Calculated properties

LaMnN3 (No. 63) by r2SCAN -> nearest neighbours (N–N) 1.27 Å, nearest neighbours (Mn–N) 1.82 Å, nearest neighbours (La–N) 2.57 Å
K3N2NaO5 (No. 71) by r2SCAN -> nearest neighbours (N–O) 1.26 Å, nearest neighbours (Na–O) 2.23 Å, nearest neighbours (K–O) 2.63 Å
RhGe2 (I4/mcm) by r2SCAN -> nearest neighbours (Ge–Ge) 2.53 Å, nearest neighbours (Rh–Ge) 2.61 Å
C8H8O3 (No. 9) by r²SCAN+rVV10 -> nearest neighbours (H–O) 0.98 Å, nearest neighbours (C–H) 1.08 Å, nearest neighbours (C–O) 1.23 Å, nearest neighbours (C–C) 1.38 Å
V2OF5 (C2) by r²SCAN+U -> nearest neighbours (V–O) 1.64 Å, nearest neighbours (V–F) 1.89 Å
Ag12Au6Al (R-3) by r2SCAN -> nearest neighbours (Au–Al) 2.70 Å, nearest neighbours (Ag–Au) 2.80 Å, nearest neighbours (Ag–Ag) 2.81 Å
Rb2Ce2DyS6 (C2/m) by r²SCAN+rVV10 -> nearest neighbours (Dy–S) 2.74 Å, nearest neighbours (Ce–S) 2.78 Å, nearest neighbours (Rb–S) 3.35 Å
CoHfInTi (No. 99) by r2SCAN -> nearest neighbours (Ti–Co) 2.62 Å, nearest neighbours (Hf–Co) 2.77 Å, nearest neighbours (Ti–In) 2.92 Å